adsorbate-free rutile-type TiO2(110), ordered monolayer of the phosphonic acid C11H26NO3P (R-PO(OH)2 → RPO3H* + H*, R = 11-aminoundecyl, H* on a surface anion), 3.49 molecules per square nanometre, with 2 in the computational cell | rev-vdW-DF2 (remark: sensitive to the slab's thickness; protons moved, so the layer isn't quite the equation's product) | n(gauche) for the tail bonds: 0 per cell | average number of bonds to the surface: 1.5 per molecule | average length of the bonds between the molecule's oxygen and surface titanium: 2.08 Å
(111) face of bare platinum, ordered monolayer of the amine C8H19N (R-NH2 → RNH2*, R = octyl), 5 molecules per square nanometre, with 1 in the computational cell | rev-vdW-DF2 | n(gauche) for the tail bonds: 0 per cell | average number of bonds to the surface: 1 per molecule | N(molecule)–Pt(surface) bond length: 2.17 Å
bare Al(111), ordered monolayer of the phosphonic acid C10H6F17O3P (R-PO(OH)2 → RPO3H* + ½ H2, R = 1H,1H,2H,2H-perfluorodecyl), 2.9 molecules per nm², 1 per cell | rev-vdW-DF2 | n(gauche) for the tail bonds: 0 per cell | average number of bonds to the surface: 2 per molecule | average length of the bonds between the molecule's oxygen and surface aluminum: 1.94 Å